Computed values

AgP3O6 [P2/m]; DFT-PBEsol; ω_max(Γ) of the simulation cell: 850.4 cm⁻¹